Simulation summary

crystal & case & functional & remark & result \\
\hline
clean tungsten (110) surface & H2 adsorbed on a full inhibitor layer of pyrrole (bound by pyrrole → C4H4N* + ½ H2; 4.7 per nm²), 1.48 nm² cell & rev-vdW-DF2//r²SCAN+rVV10 & r2SCAN+rVV10 missed its lab check on layers' densities and losses & molecular E$_{ads}$, negative for exothermic adsorption -0.13 eV \\
amorphous HfO2 with 6.7 F per nm² & reaction [C4H9S]* + Ru(tmm)(CO)3 → [C4H9S]Ru(tmm)(CO)2* + CO (Ru(tmm)(CO)3 = tricarbonyl(trimethylenemethane)ruthenium) at a full inhibitor layer of butanethiol (bound by BuSH + F* → C4H9S* + HF; 4.2 per nm²), less one molecule per cell,, 1.19 nm² cell, gas at 10 Pa & transition-state theory on HSE06-D3(BJ)//r²SCAN+rVV10 & not checked against measurements; an unconfirmed saddle; one patch of a glass that a learned potential made; the slab has a lower form; with estimated vibrations & log10 of the surface reaction rate constant relative to the adsorbed state, k in s⁻¹, T = 250 °C -6.4 \\
clean ruthenium (0001) surface & reaction C3H4F3S* → C3H4F3* + S* at a full inhibitor layer of CF3C2H4SH (bound by CF3C2H4SH → C3H4SF3* + ½ H2; 5.7 per nm²), 1.57 nm² cell & r²SCAN+rVV10 & this method missed its lab check on layers' densities and losses & activation energy barrier 0.92 eV \\
clean copper (110) surface & reaction Ru(tmm)(CO)3 → Ru(CO)3* + tmm* (Ru(tmm)(CO)3 = tricarbonyl(trimethylenemethane)ruthenium), 1.08 nm² cell & r²SCAN+rVV10 & not checked against measurements & adsorbed-product state energy with respect to the isolated reactants (with annealing of the surface) -3.29 eV \\